MACE-MPA-0 (machine-learned potential) gives NbMoN2 (Pmma, #51) a min. optical phonon freq. at Γ (imag. as negative) of 66.72 cm-1.
EAM (force field) gives Co2NiAg3 (P3m1, #156) (biaxially strained by +2% in the (0001) plane, cell otherwise fixed) a strain energy of 10.58 meV/atom and a mean biaxial stress (tension positive) of 5.590 GPa.